Relaxed structures from a DFT study of these cases:
- an N vacancy with added 2 F near the interface of Al2O3 on GaN(0001)
- an N vacancy near the interface of Al2O3 on GaN(0001)

They can include metastable forms and reference structures, such as a clean host or a free molecule. Learned potentials proposed many of the starting structures, and made any amorphous part.

A periodic cell (Al52F2Ga75H4N74O79, net moment 1 μB), relaxed in r2SCAN:
286
Lattice="11.4785 0 0 -0.4415 11.47 0 -0.3313 -0.3754 23.6772" pbc="T T T"
N 5.535 3.307 0.043
N 0.784 10.126 0.02
N 8.725 2.508 0.063
N 2.507 4.007 0.085
N 10.94 4.811 0.111
N 4.724 6.303 0.074
N 6.521 0.212 0.245
N 0.314 1.719 0.181
N 1.656 7.083 0.234
N 6.968 8.584 0.178
N 3.887 9.408 0.196
N 10.034 7.87 0.294
N 9.142 10.92 0.27
F 7.862 5.56 0.382
Ga 5.124 1.507 0.685
Ga 2.137 2.21 0.714
Ga 2.53 10.669 0.739
Ga 8.291 0.76 0.834
Ga 10.449 3.029 0.762
Ga 7.281 3.56 0.758
Ga 4.273 4.549 0.758
Ga 1.232 5.256 0.796
Ga 3.451 7.603 0.778
Ga 0.355 8.413 0.828
Ga 5.646 9.891 0.827
Ga 10.953 11.37 0.789
Ga 9.789 6.095 0.914
Ga 6.337 6.93 0.861
Ga 8.679 9.129 0.91
N 5.167 1.474 2.672
N 2.098 2.225 2.677
N 10.487 3 2.716
N 7.381 3.751 2.688
N 4.283 4.535 2.722
N 1.21 5.29 2.736
N 3.422 7.59 2.73
N 2.527 10.654 2.702
N 10.941 11.401 2.732
N 8.278 0.724 2.768
N 9.611 6.048 2.793
N 6.499 6.823 2.759
N 0.342 8.36 2.761
N 8.715 9.121 2.822
N 5.638 9.887 2.762
Ga 5.602 3.247 3.35
Ga 6.496 0.219 3.372
Ga 3.417 0.961 3.355
Ga 0.342 1.719 3.361
Ga 8.726 2.502 3.392
Ga 2.53 4 3.367
Ga 10.945 4.756 3.418
Ga 7.821 5.529 3.364
Ga 4.72 6.304 3.394
Ga 1.662 7.072 3.392
Ga 10.058 7.854 3.427
Ga 6.946 8.617 3.432
Ga 3.854 9.384 3.366
Ga 0.787 10.144 3.404
Ga 9.171 10.921 3.406
N 6.51 0.202 5.319
N 3.415 0.954 5.309
N 0.338 1.71 5.317
N 8.733 2.489 5.335
N 5.63 3.246 5.3
N 2.528 4.002 5.322
N 7.838 5.538 5.307
N 4.744 6.313 5.331
N 1.656 7.062 5.339
N 3.857 9.375 5.318
N 0.777 10.125 5.345
N 9.178 10.902 5.349
N 10.937 4.764 5.355
N 10.057 7.831 5.358
N 6.959 8.61 5.361
Ga 4.3 4.518 5.937
Ga 11.385 -0.066 5.998
Ga 8.279 0.697 5.97
Ga 5.176 1.465 5.954
Ga 2.094 2.217 5.978
Ga 10.504 2.975 5.991
Ga 7.395 3.757 5.954
Ga 1.221 5.281 5.998
Ga 9.603 6.042 5.972
Ga 6.519 6.816 5.96
Ga 3.419 7.593 5.965
Ga 0.343 8.342 5.997
Ga 8.738 9.116 5.989
Ga 5.62 9.891 5.966
Ga 2.538 10.646 5.979
N 8.287 0.679 7.918
N 5.169 1.462 7.898
N 2.091 2.21 7.936
N 10.516 2.962 7.945
N 7.407 3.753 7.899
N 4.305 4.524 7.875
N 9.603 6.034 7.916
N 6.533 6.828 7.899
N 3.42 7.59 7.91
N 0.345 8.326 7.946
N 8.76 9.104 7.932
N 5.624 9.893 7.911
N 2.531 10.639 7.926
N -0.077 -0.085 7.952
N 1.214 5.274 7.964
Ga 8.732 2.463 8.533
Ga 5.626 3.246 8.502
Ga 2.565 3.986 8.544
Ga 7.838 5.541 8.55
Ga 4.759 6.312 8.492
Ga 6.972 8.631 8.518
Ga 6.505 0.212 8.555
Ga 3.416 0.942 8.585
Ga 0.348 1.678 8.633
Ga 10.902 4.76 8.576
Ga 1.674 7.069 8.582
Ga 10.064 7.801 8.586
Ga 3.859 9.377 8.553
Ga 0.791 10.096 8.616
Ga 9.191 10.892 8.58
N 5.624 3.261 10.426
N 4.774 6.324 10.417
N 6.485 0.251 10.5
N 3.396 0.931 10.541
N 8.737 2.46 10.466
N 2.598 3.977 10.502
N 7.816 5.544 10.506
N 10.074 7.762 10.539
N 6.989 8.672 10.451
N 3.856 9.382 10.498
N 9.217 10.89 10.526
N 0.348 1.639 10.63
N 10.877 4.749 10.55
N 1.7 7.038 10.564
N 0.811 10.027 10.579
Ga 7.389 3.731 11.023
Ga 1.226 5.223 10.991
Ga 6.508 6.872 11.05
Ga 10.472 2.931 11.124
Ga 4.368 4.56 11.068
Ga 3.488 7.592 11.097
Ga 8.774 9.114 11.09
Ga 5.637 9.928 11.068
Ga 8.278 0.678 11.158
Ga 5.148 1.522 11.155
Ga 2.124 2.219 11.206
Ga 0.344 8.247 11.25
Ga 2.543 10.623 11.218
Ga 9.539 6.025 11.253
Ga -0.51 11.272 11.29
H 8.304 0.629 12.689
O 7.307 3.389 12.839
O 1.128 5.033 12.823
O 6.565 7.358 12.821
O 4.806 1.903 12.934
O 4.735 4.751 12.929
O 3.875 7.505 12.905
O 9.066 8.946 12.923
O 5.359 9.989 12.894
O 1.843 2.469 13.051
O 10.389 2.992 13.059
O 9.034 6.127 13.112
O -0.244 10.674 13.074
O 2.579 10.851 13.118
O 0.243 7.854 13.162
Al 8.123 7.644 13.632
Al 5.588 3.284 13.716
Al 8.704 2.872 13.838
Al 0.499 3.595 13.758
Al 5.303 8.364 13.813
Al 4.028 6.059 13.924
Al 0.867 6.38 13.924
Al 4.195 10.876 13.951
Al 10.58 9.178 14.055
Al 1.138 11.141 14.284
Al 2.814 2.42 14.552
O 8.625 1.288 14.689
O -0.284 5.231 14.779
O 2.438 6.183 14.78
O 6.978 8.575 14.837
Al 9.371 5.725 14.867
O 4.118 3.56 15.045
O 4.284 9.407 14.998
O 5.469 0.496 15.052
O 0.412 0.814 15.053
O 6.678 2.925 15.138
O 8.991 3.999 15.128
O 5.091 6.832 15.072
O 9.698 7.606 15.091
O 0.732 9.649 15.231
O 9.459 10.233 15.204
Al 10.151 0.498 15.253
O 2.989 0.797 15.292
O 1.32 3.197 15.365
Al 7.008 1.146 15.556
O 7.548 5.934 15.6
Al 7.979 9.6 15.901
Al 7.465 4.203 16.137
Al 6.515 7.294 16.132
O 7.145 11.005 16.448
Al 4.451 0.87 16.539
Al 2.445 6.489 16.531
Al 0.612 1.935 16.567
Al -0.106 4.989 16.564
O 10.317 1.487 16.683
Al 4.095 9.146 16.694
Al 4.332 3.958 16.775
O 2.586 8.221 16.848
O 9.758 5.767 16.91
O 0.777 6.404 16.917
Al 1.008 9.155 16.888
Al 9.67 7.587 16.978
O 8.007 8.238 17.054
O 6.218 1.475 17.241
O 5.987 4.369 17.272
O 3.842 2.378 17.414
O 5.335 8.001 17.378
O 10.807 8.881 17.419
O -0.061 3.521 17.515
O 3.312 5.27 17.476
O 4.003 10.762 17.469
O 8.394 3.713 17.719
Al 7.164 0.254 17.999
O 1.393 1.292 18.009
Al 9.59 2.398 17.954
O 8.617 0.982 18.529
O 1.565 9.859 18.484
Al 9.152 5.388 18.599
Al 6.654 3.729 18.828
O 9.737 7.187 18.95
Al 5.062 7.631 19.108
Al 10.288 9.287 19.095
Al 1.525 -0.004 19.174
Al 3.532 2.382 19.176
O 5.929 10.762 19.24
O -0.631 10.989 19.334
Al 0.323 3.419 19.37
O 2.187 3.642 19.358
Al 2.91 5.345 19.424
O 3.755 8.834 19.412
O 8.689 10.032 19.368
Al 4.101 10.654 19.369
O 10.529 2.174 19.478
O 10.702 4.925 19.472
O 7.577 5.254 19.461
O 1.637 6.642 19.474
O 3.391 0.614 19.585
Al 9.862 0.467 19.659
O 5.105 3.167 19.703
Al 1.952 8.448 19.655
O 4.468 6.142 19.756
Al -0.185 6.658 19.819
F 7.674 2.754 19.929
Al 7.114 9.642 19.875
O 6.511 8.046 19.964
O 0.104 8.503 20.092
O 1.579 -0.256 21.127
Al 7.589 5.204 21.218
O 0.492 3.594 21.31
O 3.975 10.641 21.317
O 9.229 0.641 21.353
O 2.989 5.092 21.36
O 3.416 2.32 21.466
O 10.754 6.329 21.55
O 2.039 8.67 21.471
Al 5.275 2.944 21.64
O 7.235 9.739 21.646
Al 3.169 0.47 21.653
O 8.844 3.993 21.683
O 5.936 4.759 21.688
Al 4.51 5.924 21.725
Al 0.465 9.613 21.743
O 6.492 1.727 21.752
Al 8.17 2.144 21.766
O 7.986 6.857 21.789
O 4.848 7.72 21.812
O 10.003 9.264 21.759
Al 2.193 3.627 21.882
Al 10.556 4.532 21.887
Al 6.613 8.076 21.921
Al 3.661 9.038 22.019
Al 9.61 7.533 22.143
Al 8.741 10.5 22.125
H -0.03 1.328 22.836
H 6.22 -0.108 22.899
H 1.325 6.724 22.889
N 3.078 0.551 23.629

A periodic cell (Al52F2Ga75H4N74O79, charge +1), relaxed in r2SCAN:
286
Lattice="11.4785 0 0 -0.4415 11.47 0 -0.3313 -0.3754 23.6772" pbc="T T T"
N 0.791 10.11 0.029
N 8.731 2.496 0.096
N 2.555 3.998 0.067
N 11.024 4.746 0.112
N 6.534 0.198 0.227
N 0.322 1.692 0.189
N 4.673 6.294 0.187
N 1.635 7.068 0.24
N 6.953 8.558 0.152
N 3.894 9.377 0.186
N 10.049 7.873 0.266
N 9.15 10.89 0.274
Ga 5.107 1.464 0.68
Ga 2.148 2.198 0.698
Ga 2.531 10.64 0.743
Ga 8.308 0.722 0.847
Ga 10.476 3.006 0.79
Ga 7.248 3.478 0.825
Ga 4.31 4.475 0.779
Ga 1.278 5.223 0.797
Ga 9.866 6.077 0.849
Ga 3.398 7.605 0.817
Ga 0.342 8.406 0.83
Ga 5.646 9.877 0.828
Ga 10.96 11.346 0.799
F 7.217 5.388 0.871
Ga 8.674 9.093 0.898
Ga 6.258 6.995 0.972
N 5.158 1.444 2.668
N 2.097 2.208 2.669
N 10.483 2.968 2.733
N 4.295 4.502 2.736
N 1.209 5.266 2.739
N 9.581 6.011 2.729
N 2.518 10.626 2.706
N 10.938 11.378 2.739
N 8.277 0.687 2.773
N 7.375 3.66 2.761
N 3.397 7.576 2.757
N 0.321 8.334 2.762
N 8.698 9.095 2.814
N 5.627 9.875 2.762
N 6.455 6.863 2.858
Ga 7.785 5.497 3.339
Ga 6.489 0.201 3.381
Ga 3.407 0.935 3.354
Ga 0.345 1.696 3.369
Ga 8.729 2.455 3.428
Ga 5.594 3.202 3.39
Ga 2.529 3.977 3.376
Ga 10.928 4.737 3.405
Ga 4.693 6.285 3.428
Ga 1.639 7.051 3.404
Ga 10.03 7.816 3.411
Ga 3.846 9.368 3.383
Ga 0.777 10.115 3.41
Ga 9.17 10.887 3.41
Ga 6.935 8.627 3.477
N 6.501 0.188 5.324
N 3.406 0.935 5.307
N 0.332 1.692 5.32
N 5.615 3.223 5.327
N 2.518 3.984 5.327
N 10.92 4.75 5.342
N 7.824 5.517 5.296
N 1.64 7.044 5.343
N 10.038 7.805 5.344
N 3.85 9.359 5.329
N 0.764 10.103 5.346
N 8.729 2.461 5.362
N 4.723 6.291 5.355
N 6.949 8.608 5.394
N 9.168 10.882 5.351
Ga 11.374 -0.085 6.001
Ga 8.27 0.673 5.991
Ga 5.165 1.443 5.971
Ga 2.087 2.199 5.984
Ga 10.498 2.961 5.998
Ga 7.388 3.739 5.966
Ga 4.287 4.497 5.959
Ga 1.204 5.263 5.998
Ga 9.583 6.02 5.974
Ga 6.511 6.799 5.961
Ga 3.402 7.577 5.976
Ga 0.323 8.32 5.998
Ga 8.733 9.098 6.003
Ga 5.609 9.883 5.99
Ga 2.524 10.629 5.983
N -0.093 -0.1 7.948
N 8.274 0.664 7.934
N 5.16 1.447 7.908
N 2.081 2.196 7.937
N 10.506 2.952 7.946
N 7.397 3.739 7.911
N 4.298 4.509 7.889
N 9.589 6.018 7.917
N 6.527 6.814 7.9
N 3.407 7.577 7.912
N 0.329 8.309 7.942
N 8.752 9.091 7.94
N 5.613 9.888 7.927
N 2.515 10.626 7.925
N 1.2 5.26 7.959
Ga 8.724 2.45 8.549
Ga 5.618 3.229 8.521
Ga 2.554 3.977 8.545
Ga 4.753 6.303 8.496
Ga 6.961 8.618 8.527
Ga 6.493 0.206 8.586
Ga 3.408 0.926 8.587
Ga 0.332 1.663 8.628
Ga 10.889 4.748 8.586
Ga 7.825 5.528 8.567
Ga 1.66 7.055 8.584
Ga 10.05 7.784 8.593
Ga 3.845 9.364 8.554
Ga 0.772 10.08 8.616
Ga 9.18 10.879 8.595
N 5.617 3.246 10.446
N 4.769 6.323 10.413
N 6.467 0.26 10.531
N 3.387 0.917 10.535
N 8.734 2.452 10.482
N 2.592 3.972 10.495
N 7.802 5.533 10.524
N 10.058 7.751 10.539
N 6.974 8.668 10.455
N 3.843 9.374 10.485
N 9.202 10.887 10.536
N 0.328 1.626 10.61
N 10.869 4.744 10.556
N 1.689 7.027 10.559
N 0.787 10.015 10.573
Ga 7.384 3.718 11.045
Ga 1.219 5.213 10.999
Ga 10.472 2.926 11.139
Ga 4.366 4.561 11.067
Ga 6.498 6.869 11.076
Ga 3.479 7.588 11.092
Ga 8.761 9.108 11.096
Ga 5.619 9.925 11.075
Ga 8.269 0.673 11.19
Ga 5.113 1.525 11.193
Ga 2.104 2.205 11.166
Ga 2.524 10.603 11.202
Ga 9.528 6.019 11.272
Ga 0.329 8.233 11.25
Ga -0.522 11.266 11.3
H 8.312 0.624 12.723
O 1.146 5.014 12.828
O 6.579 7.388 12.838
O 7.318 3.341 12.86
O 4.803 4.8 12.898
O 3.881 7.515 12.891
O 9.072 8.959 12.92
O 5.32 10.01 12.885
O 4.692 1.988 12.979
O 1.835 2.416 12.995
O 10.422 2.995 13.072
O 9.039 6.133 13.124
O 0.233 7.84 13.149
O -0.252 10.695 13.09
O 2.551 10.82 13.076
Al 5.623 3.332 13.737
Al 8.139 7.668 13.659
Al 0.561 3.562 13.773
Al 5.294 8.398 13.806
Al 8.751 2.89 13.863
Al 4.048 6.071 13.911
Al 0.871 6.372 13.917
Al 4.145 10.908 13.961
Al 10.572 9.183 14.065
Al 1.141 11.107 14.284
Al 2.957 2.356 14.39
O 8.695 1.329 14.748
O -0.249 5.233 14.813
O 2.45 6.2 14.758
O 6.973 8.632 14.849
Al 9.38 5.738 14.889
O 5.587 0.467 14.991
O 4.145 3.617 14.962
O 4.248 9.427 14.975
O 8.992 4.026 15.142
O 5.092 6.864 15.064
O 9.674 7.632 15.083
O 3.125 0.715 15.17
O 0.469 0.761 15.172
O 6.678 2.969 15.2
O 0.733 9.597 15.217
O 9.463 10.245 15.214
O 1.448 3.111 15.306
Al 10.19 0.499 15.357
Al 7.066 1.174 15.577
O 7.554 5.955 15.635
Al 7.975 9.649 15.933
Al 6.518 7.326 16.114
Al 7.487 4.222 16.233
Al 4.546 0.849 16.481
Al 2.455 6.511 16.498
Al 0.695 1.986 16.594
Al -0.099 5.088 16.608
O 7.284 11.101 16.566
Al 4.328 3.97 16.678
Al 4.091 9.177 16.662
O 10.381 1.462 16.815
O 9.771 5.829 16.905
O 0.773 6.543 16.893
O 2.621 8.226 16.859
Al 0.993 9.076 16.876
Al 9.642 7.621 16.989
O 7.991 8.276 17.07
O 6.183 1.459 17.192
O 3.852 2.374 17.266
O 5.923 4.527 17.284
O 5.348 8.071 17.34
O 3.244 5.222 17.413
O 10.779 8.915 17.419
O 0.088 3.575 17.466
O 4.005 10.771 17.462
O 8.539 3.811 17.721
Al 9.586 2.446 18.002
Al 7.169 0.387 18.074
O 1.566 1.403 18.106
O 1.567 9.851 18.468
Al 9.12 5.361 18.592
O 8.524 1.196 18.76
Al 3.302 2.31 18.936
O 9.715 7.205 18.961
Al 5.075 7.694 19.043
Al 5.896 4.646 19.066
Al 10.284 9.312 19.094
Al 1.551 -0.021 19.188
Al 0.352 3.475 19.343
O 5.922 10.834 19.259
O -0.609 11.023 19.291
O 2.179 3.68 19.358
O 10.747 4.962 19.38
Al 2.965 5.325 19.375
O 4.693 6.014 19.406
O 3.753 8.821 19.436
O 8.7 10.126 19.379
Al 4.113 10.664 19.358
O 10.623 2.19 19.454
O 1.7 6.636 19.477
O 3.419 0.61 19.607
O 7.537 5.249 19.552
Al 1.949 8.447 19.645
Al 9.898 0.514 19.675
O 4.86 3.311 19.673
Al -0.184 6.658 19.793
O 6.471 8.146 19.929
Al 7.118 9.721 19.87
O 0.112 8.493 20.068
O 1.591 -0.272 21.125
O 0.567 3.638 21.289
O 9.016 3.75 21.336
O 3.13 5.117 21.305
O 3.991 10.623 21.334
O 9.35 0.637 21.412
O 6.714 2.028 21.36
Al 7.723 5.177 21.35
O 3.445 2.292 21.549
Al 5.271 2.958 21.532
O 10.741 6.284 21.528
O 2.032 8.654 21.472
O 5.953 4.808 21.649
O 8.01 7.001 21.598
O 7.233 9.782 21.648
Al 3.18 0.466 21.656
O 10.04 9.27 21.743
Al 8.346 2.128 21.846
Al 2.267 3.643 21.843
O 4.834 7.643 21.76
Al 0.477 9.606 21.751
Al 10.599 4.474 21.882
Al 6.618 8.091 21.857
Al 4.545 5.892 22.004
Al 3.66 9.004 22
Al 9.618 7.531 22.101
Al 8.773 10.481 22.126
H -0.035 1.299 22.845
H 6.233 -0.199 22.881
H 1.309 6.718 22.897
F 8.396 5.202 23.038
N 3.07 0.512 23.64
N 5.231 2.847 23.668

A periodic cell (Al52F2Ga75H4N74O79, charge +1), relaxed in r2SCAN:
286
Lattice="11.4785 0 0 -0.4415 11.47 0 -0.3313 -0.3754 23.6772" pbc="T T T"
N 5.609 3.285 0.021
N 8.727 2.491 0.105
N 2.532 4.007 0.071
N 10.937 4.803 0.092
N 0.812 10.125 0.059
N 6.541 0.216 0.226
N 0.326 1.714 0.192
N 4.71 6.262 0.18
N 1.66 7.077 0.249
N 6.979 8.603 0.2
N 3.908 9.383 0.189
N 10.06 7.868 0.293
N 9.162 10.907 0.287
F 7.971 5.465 0.536
Ga 5.143 1.508 0.68
Ga 2.154 2.206 0.707
Ga 10.474 3.027 0.776
Ga 7.295 3.542 0.819
Ga 4.3 4.476 0.78
Ga 1.246 5.242 0.784
Ga 3.442 7.594 0.806
Ga 5.66 9.892 0.827
Ga 2.56 10.652 0.76
Ga 10.972 11.363 0.807
Ga 8.311 0.727 0.857
Ga 9.836 6.099 0.933
Ga 6.332 6.967 0.914
Ga 0.373 8.413 0.857
Ga 8.697 9.119 0.916
N 5.187 1.459 2.674
N 2.113 2.215 2.676
N 10.502 2.992 2.724
N 7.4 3.731 2.734
N 4.304 4.504 2.74
N 1.226 5.275 2.732
N 2.548 10.639 2.72
N 10.957 11.392 2.747
N 8.293 0.709 2.781
N 9.642 6.044 2.81
N 6.521 6.809 2.79
N 3.437 7.577 2.752
N 0.36 8.351 2.783
N 8.735 9.107 2.831
N 5.653 9.875 2.767
Ga 6.508 0.204 3.386
Ga 3.434 0.951 3.359
Ga 0.36 1.71 3.372
Ga 8.747 2.483 3.416
Ga 5.619 3.223 3.379
Ga 2.543 3.986 3.377
Ga 10.966 4.747 3.433
Ga 7.851 5.516 3.384
Ga 4.733 6.28 3.406
Ga 1.676 7.055 3.405
Ga 10.075 7.846 3.448
Ga 6.965 8.613 3.448
Ga 3.872 9.371 3.384
Ga 0.805 10.136 3.42
Ga 9.188 10.905 3.421
N 6.523 0.192 5.327
N 3.428 0.946 5.311
N 0.35 1.702 5.323
N 5.644 3.232 5.319
N 2.539 3.992 5.328
N 7.855 5.527 5.32
N 4.758 6.298 5.337
N 1.666 7.048 5.347
N 3.871 9.364 5.33
N 8.748 2.476 5.351
N 10.95 4.754 5.365
N 10.068 7.821 5.373
N 6.971 8.601 5.371
N 0.788 10.116 5.356
N 9.188 10.892 5.359
Ga -0.083 -0.075 6.01
Ga 8.29 0.686 5.988
Ga 5.188 1.451 5.971
Ga 2.106 2.207 5.989
Ga 10.518 2.966 6.009
Ga 7.411 3.746 5.973
Ga 4.312 4.505 5.952
Ga 1.233 5.269 6.013
Ga 9.616 6.032 5.991
Ga 6.534 6.805 5.971
Ga 3.431 7.579 5.972
Ga 0.356 8.332 6.011
Ga 8.75 9.107 6.006
Ga 5.633 9.882 5.982
Ga 2.55 10.638 5.989
N 8.295 0.671 7.93
N 5.179 1.45 7.907
N 2.1 2.202 7.941
N 7.419 3.743 7.911
N 4.316 4.513 7.883
N 9.611 6.023 7.929
N 6.546 6.816 7.904
N 3.428 7.578 7.909
N 8.769 9.096 7.942
N 5.635 9.885 7.919
N 2.537 10.631 7.93
N -0.072 -0.092 7.957
N 10.524 2.953 7.956
N 1.222 5.263 7.973
N 0.353 8.315 7.952
Ga 5.638 3.234 8.516
Ga 4.771 6.304 8.499
Ga 6.981 8.619 8.532
Ga 6.514 0.204 8.576
Ga 3.425 0.933 8.594
Ga 0.356 1.669 8.644
Ga 8.741 2.454 8.555
Ga 2.576 3.977 8.556
Ga 10.909 4.751 8.594
Ga 7.846 5.531 8.573
Ga 1.683 7.06 8.592
Ga 10.071 7.791 8.6
Ga 3.866 9.365 8.554
Ga 0.794 10.087 8.623
Ga 9.198 10.885 8.597
N 5.636 3.249 10.434
N 4.784 6.321 10.413
N 6.49 0.246 10.518
N 3.401 0.923 10.542
N 8.744 2.451 10.485
N 2.607 3.971 10.509
N 7.818 5.531 10.526
N 10.073 7.753 10.546
N 6.993 8.662 10.457
N 3.858 9.37 10.486
N 9.219 10.888 10.536
N 0.352 1.635 10.63
N 10.881 4.744 10.561
N 1.703 7.03 10.566
N 0.802 10.02 10.579
Ga 1.233 5.215 11.001
Ga 10.48 2.926 11.141
Ga 7.396 3.718 11.053
Ga 4.384 4.557 11.067
Ga 6.512 6.863 11.079
Ga 3.494 7.583 11.1
Ga 8.776 9.109 11.099
Ga 5.637 9.916 11.071
Ga 8.283 0.67 11.188
Ga 5.146 1.518 11.175
Ga 2.129 2.21 11.212
Ga 2.541 10.607 11.203
Ga 9.539 6.019 11.279
Ga 0.344 8.239 11.254
Ga -0.508 11.272 11.303
H 8.325 0.626 12.721
O 1.132 5.026 12.828
O 6.586 7.373 12.841
O 4.775 1.943 12.942
O 7.319 3.352 12.87
O 4.808 4.788 12.895
O 3.882 7.486 12.899
O 9.075 8.961 12.924
O 5.34 9.974 12.882
O 1.827 2.447 13.05
O 10.401 2.992 13.073
O 9.034 6.126 13.129
O -0.249 10.711 13.094
O 2.559 10.813 13.077
O 0.232 7.855 13.156
Al 5.606 3.309 13.725
Al 8.145 7.667 13.662
Al 0.51 3.594 13.777
Al 5.296 8.36 13.812
Al 8.734 2.878 13.867
Al 4.034 6.038 13.926
Al 0.854 6.38 13.919
Al 4.162 10.866 13.929
Al 10.575 9.197 14.064
Al 1.141 11.141 14.293
Al 2.842 2.398 14.523
O 8.656 1.32 14.76
O -0.281 5.22 14.788
O 2.427 6.196 14.765
O 4.093 3.642 14.944
Al 9.345 5.718 14.9
O 6.968 8.605 14.86
O 5.538 0.445 14.991
O 4.244 9.399 14.972
O 5.083 6.84 15.074
O 9.665 7.616 15.087
O 3.039 0.722 15.181
O 0.42 0.782 15.175
O 6.627 2.952 15.215
O 8.967 4.001 15.158
O 0.729 9.629 15.22
O 9.447 10.233 15.216
Al 10.147 0.487 15.366
O 1.34 3.156 15.367
Al 7.019 1.156 15.584
O 7.536 5.929 15.656
Al 7.965 9.625 15.941
Al 6.508 7.303 16.133
Al 7.446 4.2 16.258
Al 4.499 0.809 16.463
Al 2.42 6.483 16.511
Al 0.609 1.971 16.622
Al -0.12 5.022 16.577
O 7.252 11.076 16.557
Al 4.319 3.95 16.678
Al 4.074 9.139 16.66
O 10.332 1.414 16.852
O 9.763 5.798 16.895
O 0.749 6.459 16.913
O 2.582 8.207 16.86
Al 0.993 9.125 16.878
Al 9.657 7.602 16.987
O 7.997 8.258 17.081
O 6.126 1.41 17.204
O 3.755 2.339 17.152
O 5.892 4.495 17.312
O 3.205 5.18 17.407
O 5.338 8.053 17.359
O 10.782 8.919 17.404
O 3.966 10.74 17.449
O -0.033 3.549 17.528
O 8.506 3.792 17.735
Al 9.544 2.431 18.02
Al 7.127 0.334 18.075
O 1.513 1.407 18.118
O 1.546 9.864 18.478
Al 9.092 5.368 18.568
O 8.474 1.163 18.758
Al 3.174 2.269 18.817
O 9.742 7.189 18.92
Al 5.809 4.596 19.126
Al 5.056 7.672 19.07
Al 10.282 9.322 19.076
Al 1.523 -0.022 19.215
Al 4.078 10.647 19.347
O 5.904 10.743 19.251
O -0.643 11.042 19.292
Al 0.274 3.465 19.403
O 2.093 3.665 19.358
Al 2.91 5.303 19.366
O 7.494 5.321 19.445
O 4.618 6.003 19.382
O 3.729 8.811 19.422
O 8.686 10.097 19.407
O 10.526 2.197 19.523
O 4.717 3.158 19.476
O 10.64 4.934 19.526
O 1.668 6.633 19.47
O 3.367 0.596 19.578
Al 9.836 0.495 19.697
Al 1.927 8.445 19.651
Al -0.19 6.665 19.793
Al 7.108 9.638 19.892
O 6.491 8.038 19.964
O 0.089 8.506 20.06
O 1.558 -0.237 21.149
O 5.83 4.538 21.157
Al 7.585 5.274 21.212
O 6.668 1.913 21.313
Al 5.201 2.83 21.274
O 0.518 3.621 21.334
O 3.116 5.103 21.297
O 3.962 10.635 21.321
O 9.288 0.649 21.431
O 8.257 6.971 21.546
O 2.012 8.685 21.472
O 3.431 2.278 21.562
O 8.818 3.969 21.601
O 10.905 6.348 21.573
Al 3.162 0.464 21.669
O 4.777 7.66 21.73
O 7.255 9.698 21.664
Al 2.247 3.643 21.846
Al 10.57 4.564 21.847
O 10.087 9.325 21.789
Al 0.481 9.642 21.779
Al 8.265 2.146 21.882
Al 4.602 5.852 21.942
Al 6.667 7.974 21.911
Al 3.654 9.008 21.996
Al 9.759 7.572 22.128
Al 8.757 10.48 22.138
F 6.451 6.136 22.49
H -0.025 1.318 22.847
H 6.241 -0.183 22.88
H 1.315 6.734 22.905
N 3.092 0.532 23.656
